Compound, Space group, System, Theory, Mean density of states in a window of roughly ±0.4 eV centred on E_F [states/eV per atom]
InTi₄SbN₂, P6̄m2, -, EV93, 0.613
ordered Mg₃In₀.₅Al₀.₅, P4/mmm, "tin substituting for magnesium (next to 4 In and 8 Mg), 1-in-24 replacement", sX-LDA, 0.387